Zr2GeSiS2 in P-4m2 by DFT (LDA) → theoretical band gap 0.00 eV